Simulation summary

MS1 gives Hf2Ta3WC6 (P-3m1, No. 164) a density of states within about 0.4 eV of the Fermi energy of 0.291 states/eV per atom. OFR2 predicts that YRh2Ga2C (Fmmm, No. 69) has a density of states within about 0.4 eV of the Fermi energy of 0.600 states/eV per atom. TM gives Nb2W (C2/m) a density of states within about 0.4 eV of the Fermi energy of 0.976 states/eV per atom. WC gives GaAl6N3As4 (R3m, No. 160) a density of states within about 0.4 eV of the Fermi energy of 0.087 states/eV per atom. HSE06 gives WMo2Ru2 (Fmm2, No. 42) a density of states within about 0.4 eV of the Fermi energy of 0.595 states/eV per atom. HSE06 predicts that TiAu4 (I4/m, No. 87) has a density of states within about 0.4 eV of the Fermi energy of 0.468 states/eV per atom. rev-vdW-DF2 gives WC-type ZrSe a density of states within about 0.4 eV of the Fermi energy of 0.204 states/eV per atom. r2SCAN gives BaPdZnSi (R3m, No. 160) a density of states within about 0.4 eV of the Fermi energy of 0.515 states/eV per atom and a highest phonon frequency at q = 0 for the cell used in the calculation of 313.0 cm^-1. LDA gives CoIr3Ge4 (Pm, No. 6) a density of states within about 0.4 eV of the Fermi energy of 0.622 states/eV per atom. LDA predicts that ordered Hf0.5Zr2.5Rh2Cu (I4mm, No. 107) (+1.5% biaxial strain in the (110) plane) has a density of states within about 0.4 eV of the Fermi energy of 0.891 states/eV per atom. HISS gives La3YSc4Sb4 (I4mm, No. 107) (+3.6% shear strain between [001] and [100]) a density of states within about 0.4 eV of the Fermi energy of 0.617 states/eV per atom, an elastic strain energy of 4.413 meV atom⁻¹ and a shear stress component of 1.423 GPa. r2SCAN gives Ti2WC2 (Cm, No. 8) a density of states within about 0.4 eV of the Fermi energy of 0.275 states/eV per atom. HSE12s+SOC predicts that V6Mo3MnCr2 (Cmmm, No. 65) (+2.4% uniaxial strain along [010], other dimensions held) has a density of states within about 0.4 eV of the Fermi energy of 0.614 states/eV per atom. rSCAN gives ordered ScPt2Zn0.5Cd0.5 (Cmmm, No. 65) a density of states within about 0.4 eV of the Fermi energy of 0.320 states/eV per atom. PBEsol predicts that ordered Zr0.75Ti0.25CoSi (I4mm, No. 107) has a density of states within about 0.4 eV of the Fermi energy of 0.740 states/eV per atom, a shear modulus (VRH average) of 100.6 GPa, a Young's modulus (Voigt–Reuss–Hill average) of 253.3 GPa, a highest phonon frequency at q = 0 for the cell used in the calculation of 420.5 cm^-1, a ΔH_mix relative to ZrCoSi (P4/nmm) and TiCoSi (P4/nmm) of 15.45 meV atom⁻¹ and a Poisson's ratio (Voigt–Reuss–Hill average) of 0.260. HSE06 gives Ru4Zn3NiP4 (P-43m, No. 215) (remark: doubtful) a density of states within about 0.4 eV of the Fermi energy of 0.428 states/eV per atom. HSE06+D3(BJ) predicts that ordered TiMoS2.5Se1.5 (P3m1, No. 156) has a density of states within about 0.4 eV of the Fermi energy of 0.118 states/eV per atom. SCAN+rVV10 gives Ti6RuAlC4 (P-6m2, No. 187) a density of states within about 0.4 eV of the Fermi energy of 0.370 states/eV per atom. HSE12s predicts that orthorhombic PtGe has a density of states within about 0.4 eV of the Fermi energy of 0.209 states/eV per atom. r2SCAN+SOC gives TaPt6Si4 (P-6m2, No. 187) a density of states within about 0.4 eV of the Fermi energy of 0.396 states/eV per atom. PBEsol predicts that YbCo2Ge2 (I4/mmm, No. 139) (remark: doubtful: it relaxed to a cell whose proportions differ from the given one's by over 8%) has a density of states within about 0.4 eV of the Fermi energy of 2.462 states/eV per atom. HSE12 predicts that Co2Al2Si (C2/m, No. 12) has a density of states within about 0.4 eV of the Fermi energy of 0.376 states/eV per atom. r2SCAN gives SrZn2GaGe (Fmm2, No. 42) a density of states within about 0.4 eV of the Fermi energy of 0.219 states/eV per atom. optB86b-vdW gives Y3AlN (Pm-3m, No. 221) a density of states within about 0.4 eV of the Fermi energy of 0.389 states/eV per atom.